silicon carbide (R-3m) was studied in HSE, where its theoretical smallest direct band-gap energy Eg,dir equals 3.39 eV. As measured, SiC (cubic, F-43m) has a smallest direct gap of 6.0 eV (300 K).

wolframite-type scandium tantalate was studied in HSE, where its theoretical smallest direct band-gap energy Eg,dir equals 5.83 eV, its theoretical energy gap including spin-orbit interaction equals 5.82 eV, its density equals 6.91 g/cm^3 and its energy relative to the most stable decomposition products equals -68 meV/atom.

NaCa2Mn2(AsO4)3 (I41/acd) was studied in r²SCAN+U, where its theoretical smallest direct band-gap energy Eg,dir equals 2.27 eV and its theoretical energy gap including spin-orbit interaction equals 2.27 eV.

Within r²SCANh, LiSe2Si (P-1) is found to have a theoretical smallest direct band-gap energy Eg,dir of 2.90 eV, a theoretical energy gap including spin-orbit interaction of 2.79 eV, a density of 3.45 g/cm^3 and an energy relative to the most stable decomposition products of 11 meV/atom.

MgUHf22O24N16 (Pm) was studied in r²SCANh, where its theoretical smallest direct band-gap energy Eg,dir equals 3.08 eV, its density equals 8.95 g/cm^3 and its energy relative to the most stable decomposition products equals 36 meV/atom.

Within HSE, Sr2CoMnSi2O10 (P21) is found to have a theoretical smallest direct band-gap energy Eg,dir of 1.77 eV.

Within HSE, vanadium monosulfide (P63/mmc) is found to have a theoretical smallest direct band-gap energy Eg,dir of 2.76 eV.

O5PSb (C2/c) was studied in HSE, where its theoretical smallest direct band-gap energy Eg,dir equals 4.84 eV and its theoretical energy gap including spin-orbit interaction equals 4.84 eV.

Within HSE, Ba3O9RaSr (I4mm) is found to have a theoretical smallest direct band-gap energy Eg,dir of 3.37 eV.

the cesium copper magnesium telluride CsCuMgTe2 (Cmme) was studied in HSE, where its theoretical smallest direct band-gap energy Eg,dir equals 2.75 eV and its theoretical energy gap including spin-orbit interaction equals 2.50 eV.

Within HSE, the magnesium cadmium oxide Mg2CdO3 (C2/m) is found to have a theoretical smallest direct band-gap energy Eg,dir of 4.13 eV and a theoretical energy gap including spin-orbit interaction of 3.64 eV.

Within HSE, the strontium silver oxide Sr4Ag2O5 (C2/m) is found to have a theoretical smallest direct band-gap energy Eg,dir of 3.60 eV, a density of 5.53 g/cm^3 and an energy relative to the most stable decomposition products of 35 meV/atom.